Fe$_{2}$YO$_{6}$ (P$\bar{3}$1m) / r2SCAN+U / site magnetic moment (max.): 3.27 Bohr magnetons / saturation magnetization: 0.00 T